First-principles data

formula  space group  method  calculated E$_g$ (direct) [eV]  volumetric mass density [g/cc]  energy relative to competing phases [meV/atom]
BiGa2OF7  Imm2  HSE06 hybrid DFT  6.01  5.22  45